Computed values

Formula  Space group  Functional  Remark  Result  measured
Cd2SnCuO4  P4mm  MACE-MPA-0 (machine-learned potential)  doubtful: it relaxed to a cell whose proportions differ from the given one's by over 8%; without LO-TO splitting  highest phonon wavenumber at q = 0 (without LO–TO splitting) 499 cm⁻¹  -
B20 CoSi  P2_13  PBEsol  doubtful: it includes the strain energy of another functional's geometry  formation energy -0.70 eV per atom  formation enthalpy -100.4 kJ/mol (298 K)